Computed values

GGA-PBEsol gives the (110) surface of Ti2Ag5 in I4/mmm (10.2 Å film) a DOS near E$_{F}$ (about ±0.2 eV) of 0.718 states/eV per atom.
GGA-PBEsol gives Ag$_{6}$AsPO$_{6}$ in R3, No. 146 a cell volume per atom of 14 Å³ per atom.